Simulation summary

SnIn4O8 [C2/m] (-1.6% uniaxial strain along [001]) was studied in r2SCAN meta-GGA, where its strain energy equals 1.196 meV per atom and its σ_uniaxial (tensile > 0) equals -1.678 GPa.
Within rSCAN, Al2GaP3 [P3m1] (+1% uniaxial strain along [0001]) is found to have a strain energy of 0.989 meV per atom and a σ_uniaxial (tensile > 0) of 1.632 GPa.
Within r2SCAN meta-GGA, B1 CaTe (+4.5% biaxial strain in the (110) plane) is found to have a strain energy of 30.43 meV per atom and an average in-plane stress (tensile positive) of 3.169 GPa.
Ge3Se4O2 [P1] (+2.4% biaxial strain in the (010) plane) was studied in DFT-LDA, where its strain energy equals 5.723 meV per atom and its average in-plane stress (tensile positive) equals 1.688 GPa.
Within HSE06 hybrid DFT, L21 SnCo2Mn (+1.5% biaxial strain in the (001) plane) (remark: doubtful) is found to have a strain energy of 3.903 meV per atom and an average in-plane stress (tensile positive) of 2.138 GPa.
ZnCdSeTe [R3m] (+1.6% biaxial strain in the (10-10) plane, other dimensions held) was studied in Stillinger-Weber (force field), where its strain energy equals 5.655 meV per atom and its average in-plane stress (tensile positive) equals 1.974 GPa.
Within WC, Cs2Na2Mg4SbAs3 [I4mm] (-3.6% biaxial strain in the (001) plane, other dimensions held) is found to have a strain energy of 17.76 meV per atom and an average in-plane stress (tensile positive) of -2.871 GPa.
Within Tersoff (force field), 33R-SiC (+1% biaxial strain in the (11-20) plane, other dimensions held) is found to have a strain energy of 3.677 meV per atom and an average in-plane stress (tensile positive) of 5.885 GPa.
Within PET-OMat-S (machine-learned potential), CuTi2Ge [P4/mmm] (+1% biaxial strain in the (001) plane, other dimensions held) is found to have a strain energy of 2.305 meV per atom and an average in-plane stress (tensile positive) of 2.459 GPa.
Within optB88-vdW, MgSiO3 [C2/m] (+2.4% biaxial strain in the (001) plane) is found to have a strain energy of 10.35 meV per atom and an average in-plane stress (tensile positive) of 6.483 GPa.
RuAl2 [Fddd] (+1.5% uniaxial strain along [010], other dimensions held) was studied in MACE-MPA-0 (machine-learned potential), where its strain energy equals 3.027 meV per atom and its σ_uniaxial (tensile > 0) equals 4.591 GPa.
AlInSc2N4 [R3m] (+2.25% biaxial strain in the (0001) plane) was studied in r2SCAN meta-GGA, where its strain energy equals 16.38 meV per atom and its average in-plane stress (tensile positive) equals 10.55 GPa.
Mg3NSb [Pm-3m] (+0.8% biaxial strain in the (001) plane) was studied in LAK, where its strain energy equals 1.052 meV per atom and its average in-plane stress (tensile positive) equals 1.343 GPa.
ZnCdMg2O4 [P-4m2] (-1% uniaxial strain along [001]) was studied in r2SCAN meta-GGA, where its strain energy equals 0.188 meV per atom and its σ_uniaxial (tensile > 0) equals -0.456 GPa.
Within PET-OMat-S (machine-learned potential), ScGaAlN3 [Imm2] (+1.5% uniaxial strain along [010], other dimensions held) is found to have a strain energy of 2.117 meV per atom and a σ_uniaxial (tensile > 0) of 4.392 GPa.
AgSrO2 [C2/m] (+1.2% uniaxial strain along [001]) was studied in DFT (PBEsol), where its strain energy equals 0.593 meV per atom and its σ_uniaxial (tensile > 0) equals 1.046 GPa.
Within r2SCAN meta-GGA, bromellite (BeO) (+2% uniaxial strain along [11-20]) is found to have a strain energy of 3.207 meV per atom and a σ_uniaxial (tensile > 0) of 7.770 GPa.
V2ZnO6 [Amm2] (+2% biaxial strain in the (001) plane) was studied in DFT (PBEsol), where its strain energy equals 5.790 meV per atom and its average in-plane stress (tensile positive) equals 3.124 GPa.
Within PET-MAD-S 1.6 (machine-learned potential), In2GeTe [I-42d] (+1.6% biaxial strain in the (001) plane) is found to have a strain energy of 2.884 meV per atom and an average in-plane stress (tensile positive) of 0.891 GPa.
Within GFN1-xTB (tight binding), SnSi3 [Cm] (-1.5% biaxial strain in the (001) plane) is found to have a strain energy of 4.276 meV per atom and an average in-plane stress (tensile positive) of -1.873 GPa.
Within mBEEF, Mg2Si [Fm-3m] (+1.5% biaxial strain in the (110) plane) is found to have a strain energy of 4.266 meV per atom and an average in-plane stress (tensile positive) of 2.139 GPa.
Ti2HfSiC4 [P3m1] (+0.8% biaxial strain in the (0001) plane) was studied in r2SCAN meta-GGA, where its strain energy equals 1.343 meV per atom and its average in-plane stress (tensile positive) equals 2.050 GPa.
SnPb5S4Se2 [P-3m1] (-1.2% biaxial strain in the (11-20) plane) was studied in r2SCAN meta-GGA, where its strain energy equals 2.619 meV per atom and its average in-plane stress (tensile positive) equals -1.305 GPa.
Within DFT (PBEsol), LaCsTe2 [R3m] (+2.4% uniaxial strain along [11-20]) is found to have a strain energy of 2.114 meV per atom and a σ_uniaxial (tensile > 0) of 0.732 GPa.